Crystal	Space group	Method	Remark	Energy of mixing ΔE_mix (reference states: InHF2 and InHCl2, both in space group P4/mmm) [meV/atom]
In2H2ClF3	Fmmm	PET-MAD-S 1.6 (machine-learned potential)	doubtful: the cell and its end members may not have kept one structure	20.36